Crystal & Space group & System & Functional & Defect formation energy [eV] \\
\hline
Bi2(SeO3)3 & #14 & neutral Vac_Se defect, lattice site 4e, (x, y, z) = (0.07, 0.72, 0.12), at the Se-rich chemical potential & r2SCAN & 3.90 \\
Gd2Si2O7 & #14 & neutral Vac_Si defect, lattice site 4e, (x, y, z) = (0.21, 0.58, 0.39), at the Si-rich chemical potential & r2SCAN & 11.80 \\